[LDA] TiNiAl6 (010) (C2/m, monoclinic), 7.8 Å film: theoretical bandgap = 0.00 eV
[HSE06+D3(BJ)] LaTe2S (Cmcm, orthorhombic), ultrathin sheet, 2 layers: theoretical bandgap = 0.00 eV
[HISS] CaCu2In (001) (Pmma, orthorhombic), 21.5 Å film: theoretical bandgap = 0.00 eV
[r²SCAN] Y2S3 (Pnma), (010) surface, 5.7 Å film: theoretical bandgap = 2.24 eV; vs measured: bulk Y2S3 (monoclinic, P21/m): band gap 2.58 eV